HSE06 ΔSCF on r2SCAN+rVV10 geometries predicts that a surface Si atom (bonded to Si and 2 Ge, and to N of the adsorbate; 0.4 Å below the adsorbate-free surface's top heavy atom) beside intact adsorbed SiMe3(NMe2) on bare Si₀.₅Ge₀.₅(100) in the p(2×2) buckled-dimer reconstruction (surface coverage 0.82 nm⁻²) (remark: its lab check passed, but had no case like this; one random arrangement of the alloy) has a core-level Si 2p3/2 binding energy (from the vacuum level of the adsorbate-free surface, calibrated to one measured line) of 104.97 eV and a core-level Si 2p3/2 binding-energy shift (relative to the substrate's own line) of 0.74 eV.

HSE06 ΔSCF on r2SCAN+rVV10 geometries predicts that a Si atom (in H2ISi; bonded to 2 H and I, and to N of the surface) of reacted SiH2I2 (split into H2ISi (on N and Si) and I (on Si)) on adsorbate-free β-Si₃N₄(0001) (surface coverage 0.67 nm⁻²) (remark: its lab check passed, but had no case like this; the surface is metastable, as it has a lower form; other products may be lower) has a core-level Si 2p3/2 binding energy (from the vacuum level of the adsorbate-free surface, calibrated to one measured line) of 107.35 eV and a core-level Si 2p3/2 binding-energy shift (relative to the substrate's own line) of 0.54 eV.

r2SCAN ΔSCF on r2SCAN+rVV10 geometries predicts that a surface Si atom (bonded to 3 Si, and to In of the adsorbate; 1.1 Å below the adsorbate-free surface's top heavy atom) beside reacted InMe3 (split into CH3In (on Si) and 2 × CH3 (on Si)) on bare Si(111), with adatoms and rest atoms (2×2) (coverage 0.65 per nm²) (remark: its lab check passed, but had no case like this; the real surface's full reconstruction is left out; other products may be lower) has a core-level Si 2p3/2 binding energy (from the vacuum level of the adsorbate-free surface, calibrated to one measured line) of 103.55 eV, a core-level Si 2p3/2 binding-energy shift (relative to the substrate's own line) of -0.52 eV, an initial-state part of the Si 2p3/2 shift (relative to the substrate's own line) of -0.45 eV and a final-state (screening) part of the Si 2p3/2 shift (relative to the substrate's own line) of -0.07 eV.

HSE06 ΔSCF on r2SCAN+rVV10 geometries predicts that a Si atom (in C4H13N2OSi; bonded to O and 2 N, and to O of the surface) of the adsorbed product of the step O-SiH(NMe2)2* + H2O2 → O-Si(NMe2)2(OH)* + H2O (earlier: SiH(NMe2)3 binds at O-H and loses NMe2 as HNMe2) on low-cristobalite SiO₂ (101) facet terminated by single silanols at 4.9/nm² (surface coverage 0.61 nm⁻²) (remark: its lab check passed, but had no case like this; the product may have lower forms) has a core-level Si 2p3/2 binding energy (from the vacuum level of the adsorbate-free surface, calibrated to one measured line) of 107.82 eV and a core-level Si 2p3/2 binding-energy shift (relative to the substrate's own line) of -0.87 eV.

PBEsol ΔSCF on r2SCAN+rVV10 geometries predicts that a surface Si atom (bonded to 4 Ti and Si, and to Ta of the adsorbate; 0.1 Å above the adsorbate-free surface's top heavy atom) beside intact adsorbed Ta(NtBu)(NEt2)3 on pristine (001) facet of C54-type TiSi₂ (surface coverage 0.64 nm⁻²) (remark: its lab check passed, but had no case like this; the thin slab distorts; the surface is metastable, as it has a lower form; partly dissociated, with a bond stretched by over 18%; at best metastable, as a reacted form is lower; a bond of the surface opens) has a core-level Si 2p3/2 binding energy (from the Fermi level, calibrated to one measured line) of 98.87 eV and a core-level Si 2p3/2 binding-energy shift (relative to the substrate's own line) of -0.28 eV.

PBEsol ΔSCF on r2SCAN+rVV10 geometries gives a Si atom (bonded to 3 C and Cl) of intact adsorbed SiMe3Cl on pristine Ta(110) (surface coverage 0.81 nm⁻²) (remark: its lab check passed, but had no case like this; at best metastable, as a reacted form is lower; a charge-transfer final state, so the main line may lie higher) a core-level Si 2p3/2 binding energy (from the Fermi level, calibrated to one measured line) of 101.17 eV.